First-principles data

ordered Mg<sub>0.25</sub>Cd<sub>0.75</sub>Te in P-43m by HSE06 hybrid DFT -> calculated bandgap energy 2.0 eV
BiAlB<sub>2</sub>O<sub>6</sub> in P-31c, neutral Va<sub>O</sub>, O-rich conditions by r2SCAN meta-GGA -> formation energy E<sub>f</sub> 6.0 eV
BeSiB<sub>2</sub>(110) surface in I4<sub>1</sub>/amd by r2SCAN meta-GGA -> surface energy σ 1.4 J m-2
MoTaS<sub>3</sub> in P2<sub>1</sub>/m by r2SCAN meta-GGA -> shear modulus 63 GPa, modulus of elasticity 156 GPa
Y5AgSe8 in C2/m by HSE06 hybrid DFT -> calculated smallest valence-to-conduction band separation at the same k-point 1.75 eV, calculated E<sub>g</sub>^SOC 1.63 eV
Pd<sub>2</sub>RuCo<sub>3</sub>(0001) surface in R3m by r2SCAN meta-GGA -> r2SCAN energy change on adsorption of H<sub>2</sub>O without dissociation -0.28 eV
Ti<sub>9</sub>N<sub>7</sub>(203) surface in C2/m by r2SCAN meta-GGA -> surface energy σ 1.7 J m-2
RuNi<sub>2</sub>Si<sub>6</sub> in P-3m1 by r2SCAN meta-GGA -> calculated density 5.26 g/cc, energy relative to the most stable decomposition products 69 meV per atom, E<sub>coh</sub> 5.20 eV/atom, density of states at the Fermi energy 0.25 per eV per atom